LAK predicts that a freestanding sheet of In<sub>5</sub>GaTe<sub>2</sub>Se<sub>4</sub> (remark: doubtful: it includes the strain energy of another functional's geometry) has a mixing energy relative to isostructural In<sub>5</sub>GaSe<sub>6</sub> and In<sub>5</sub>GaTe<sub>6</sub> sheets of 11.12 meV/atom.